DFT results

1. unsupported 8-cation-layer (101) slab cleaved from ferroelectric o-Hf0.5Zr0.5O2 (Pca21), polar axis c, Hf and Zr in alternate planes, with 1 H2O taken up on each face and 1 × (H⁺ taken off on the positive face and H⁺ added on the negative face) per 37 Å² cell: one-shot HSE06 on r²SCAN+rVV10 orbitals and geometries (remark: not checked against measurements) E_surf (mean of both faces, relative to the crystal and free H2O at 0 K) 0.85 J m-2, energy with respect to the bulk monoclinic (P21/c) phase and isolated H2O at 0 K 310.3 meV per cation, E(parent bulk) − E(monoclinic P21/c bulk) 66.1 meV per cation, H2O adsorption energy per cell relative to the bare film (negative = favorable) -4.376 eV
2. a free-standing (110) film of 2 cation layers cut from non-polar orthorhombic (Pbcn) HfO2, indexed on a 4.9 × 5.7 × 5.2 Å cell, bare: one-shot HSE06 on r²SCAN+rVV10 orbitals and geometries (remark: not checked against measurements) E_surf (mean of both faces) 1.39 J m-2, ΔE_tot w.r.t. the bulk P21/c phase 913.4 meV per cation, E(parent bulk) − E(monoclinic P21/c bulk) 65.4 meV per cation
3. a free-standing (110) film of 8 cation layers cut from polar orthorhombic (Pca21) ZrO2, polar axis c, at -3% biaxial strain, bare: LDA on r²SCAN+rVV10 geometries (remark: not checked against measurements; it may have no barrier to the lower form; only metastable) E_surf (mean of both faces, relative to the equally strained crystal) 1.93 J m-2, total energy referenced to the zero-strain bulk monoclinic phase (space group P21/c) 595.1 meV per cation, vacuum-level difference ΔE_vac between the two sides (absolute value) 0.80 eV